Ca2MgPdCd (Imm2, no. 44); PBE; ΔE_f -0.4 eV/atom
Y2HfO5 (Cmcm, no. 63); PBE; ΔE_f -3.6 eV/atom